DFT results

AuBMg$_{2}$S$_{4}$ (space group I-42m, No. 121) by HSE06 hybrid DFT => calculated least direct gap 3.07 eV, calculated band gap with spin-orbit coupling 2.30 eV, density 4.17 g/cm³, energy above competing phases 102 meV/atom
Fe7Ge (space group I4/mmm), (001) surface by r2SCAN meta-GGA => adsorption energy of O by r2SCAN -1.646 eV